Calculated properties

DFT-HSE06 gives N occupying the oxygen site in a-InGaZnO$_4$ cooled from the melt at 270 K/ps (at an O site originally bonded to Ga at 1.83 Å, Ga at 1.99 Å, In at 2.21 Å, In at 2.45 Å, Fermi level at the conduction band minimum, against ½N2 and ½O2) (remark: a learned potential made the glass; not checked against measurements, and a related check on crystals missed; one site in one model; may include the glass's own relaxation) a defect formation energy, q = +1 of 5.82 eV and a defect formation energy, q = -1 of 3.69 eV. rev-vdW-DF2 predicts that Ru(CH$_2$CHCHCH$_2$) on O/Ru(0001) at an O precoverage of 11.8 atoms/nm² (1.02 nm² cell) (remark: this method missed its lab check on clean surfaces) has a formation energy with Ru(s), CH$_4$(g) and H$_2$(g) as reference states of 4.63 eV and a change in adsorption energy relative to the clean surface (positive = weaker binding) of 0.84 eV. HISS gives N on O's site in amorphous In-Zn oxide (In:Zn = 1:5) (at an O site originally bonded to Zn at 2.08 Å, Zn at 2.08 Å, In at 2.20 Å, In at 2.31 Å, Fermi level at the conduction band minimum, against ½N2 and ½O2) (remark: a learned potential made the glass; not checked against measurements, and a related check on crystals missed; a single hole may be bound too weakly; one site in one model) a defect formation energy, q = 0 of 4.87 eV. rev-vdW-DF2 predicts that SiH2 adsorbed on Si-terminated C54-TiSi2(111) (remark: this method missed its lab check) has an E$_{form}$ using SiH$_4$ gas and H$_2$ gas as references of -0.33 eV.